Computed values

| Formula | Space group | Method | Remark | Result |
|---|---|---|---|---|
| Ta3Nb4 | I4/mmm | r2SCAN | - | C<sub>11</sub> 264 GPa; C<sub>12</sub> 149 GPa; C<sub>13</sub> 149 GPa; C<sub>33</sub> 263 GPa; C<sub>44</sub> 36.8 GPa; C<sub>66</sub> 40.1 GPa |
| SrBiGaO<sub>5</sub> | C2/c | r2SCAN | elastically unstable | C<sub>46</sub> 34.3 GPa |
| Er<sub>2</sub>Fe<sub>12</sub>P<sub>7</sub> | Pm | r2SCAN | - | C<sub>46</sub> -3.0 GPa |
| Ti<sub>2</sub>Ga<sub>5</sub> | P4/mbm | r2SCAN | - | C<sub>11</sub> 194 GPa; C<sub>12</sub> 48.8 GPa; C<sub>13</sub> 61.3 GPa; C<sub>33</sub> 205 GPa; C<sub>44</sub> 85.5 GPa; C<sub>66</sub> 53.4 GPa |
| ScRh6Ga5 | Cmmm | r2SCAN | - | C<sub>11</sub> 309 GPa; C<sub>12</sub> 128 GPa; C<sub>13</sub> 165 GPa; C<sub>22</sub> 315 GPa; C<sub>23</sub> 161 GPa; C<sub>33</sub> 275 GPa |
| UFe8Al4 | I4/mmm | r2SCAN | - | C<sub>11</sub> 255 GPa; C<sub>12</sub> 40.7 GPa; C<sub>13</sub> 69.1 GPa; C<sub>33</sub> 247 GPa; C<sub>44</sub> 56.3 GPa; C<sub>66</sub> 34.7 GPa |
| Rh<sub>2</sub>Pd<sub>2</sub>Pt | Cmcm | r2SCAN | - | C<sub>44</sub> 105 GPa; C<sub>55</sub> 114 GPa; C<sub>66</sub> 103 GPa |
| C<sub>16</sub>H<sub>12</sub>Cl<sub>2</sub>CoN<sub>8</sub> | P-1 | r²SCAN+rVV10 | - | C<sub>44</sub> 2.0 GPa; C<sub>55</sub> 9.3 GPa; C<sub>66</sub> 7.2 GPa; C<sub>14</sub> 1.2 GPa; C<sub>15</sub> 1.2 GPa; C<sub>16</sub> -0.4 GPa |
| MoCo<sub>2</sub>Pt | I-4m2 | r2SCAN | - | C<sub>11</sub> 290 GPa; C<sub>12</sub> 202 GPa; C<sub>13</sub> 182 GPa; C<sub>33</sub> 408 GPa; C<sub>44</sub> 154 GPa; C<sub>66</sub> 171 GPa |
| C<sub>12</sub>H<sub>24</sub>Ca<sub>2</sub>CoN<sub>6</sub>O<sub>24</sub> | P-1 | r²SCAN+U+rVV10 | - | C<sub>45</sub> 4.4 GPa; C<sub>46</sub> -2.4 GPa; C<sub>56</sub> -3.5 GPa |
| ZnAl<sub>2</sub>Te<sub>3</sub>Se | P1 | r²SCAN+rVV10 | - | C<sub>24</sub> 3.4 GPa; C<sub>25</sub> 0.3 GPa; C<sub>26</sub> 2.7 GPa; C<sub>34</sub> 2.9 GPa; C<sub>35</sub> -3.8 GPa; C<sub>36</sub> 0.2 GPa |
| IrCuZn<sub>6</sub> | Pmm2 | r2SCAN | - | C<sub>11</sub> 243 GPa; C<sub>12</sub> 91.9 GPa; C<sub>13</sub> 89.4 GPa; C<sub>22</sub> 229 GPa; C<sub>23</sub> 91.1 GPa; C<sub>33</sub> 198 GPa |
| MgRhCuZn | Pmmm | r2SCAN | - | C<sub>44</sub> 82.4 GPa; C<sub>55</sub> 83.1 GPa; C<sub>66</sub> 101 GPa |
| Nb<sub>4</sub>V<sub>2</sub>Si<sub>5</sub> | Ibam | r2SCAN | - | C<sub>11</sub> 384 GPa; C<sub>12</sub> 137 GPa; C<sub>13</sub> 104 GPa; C<sub>22</sub> 416 GPa; C<sub>23</sub> 85.4 GPa; C<sub>33</sub> 386 GPa |
| La<sub>2</sub>Cu<sub>3</sub>Al<sub>5</sub> | Ibam | r2SCAN | - | C<sub>11</sub> 128 GPa; C<sub>12</sub> 67.4 GPa; C<sub>13</sub> 67.7 GPa; C<sub>22</sub> 138 GPa; C<sub>23</sub> 52.2 GPa; C<sub>33</sub> 141 GPa |
| Fe<sub>3</sub>Co<sub>3</sub>Si<sub>2</sub> | Pmmm | r2SCAN | - | C<sub>44</sub> 162 GPa; C<sub>55</sub> 166 GPa; C<sub>66</sub> 84.6 GPa |
| C40 TiSi<sub>2</sub> | - | r2SCAN | - | C<sub>11</sub> 335 GPa; C<sub>12</sub> 52.0 GPa; C<sub>13</sub> 42.9 GPa; C<sub>33</sub> 419 GPa; C<sub>44</sub> 97.0 GPa |
| Sc<sub>6</sub>Al<sub>2</sub>CN | Fm-3m | r2SCAN | - | C<sub>11</sub> 238 GPa; C<sub>12</sub> 47.7 GPa; C<sub>44</sub> 91.3 GPa |
| LiPdPaTe<sub>3</sub> | P2<sub>1</sub>/m | r²SCAN+rVV10 | - | C<sub>46</sub> -3.1 GPa |
| ScNbIr2Bi2 | Pmn21 | r2SCAN | - | C<sub>44</sub> 59.4 GPa; C<sub>55</sub> 57.9 GPa; C<sub>66</sub> 57.7 GPa |
| Ca<sub>2</sub>CuGe<sub>3</sub> | Fmmm | r2SCAN | - | C<sub>44</sub> 32.3 GPa; C<sub>55</sub> 62.6 GPa; C<sub>66</sub> 32.1 GPa |
| Ti<sub>2</sub>Sn<sub>3</sub>O<sub>10</sub> | Cmm2 | r2SCAN | - | C<sub>44</sub> 99.8 GPa; C<sub>55</sub> 114 GPa; C<sub>66</sub> 44.0 GPa |
| Cu<sub>2</sub>HfSeS<sub>2</sub> | C2/m | r2SCAN | - | C<sub>46</sub> 1.7 GPa |
| Ti<sub>2</sub>VGa<sub>2</sub> | P4/mbm | r2SCAN | - | C<sub>11</sub> 245 GPa; C<sub>12</sub> 61.5 GPa; C<sub>13</sub> 88.1 GPa; C<sub>33</sub> 180 GPa; C<sub>44</sub> 122 GPa; C<sub>66</sub> 94.7 GPa |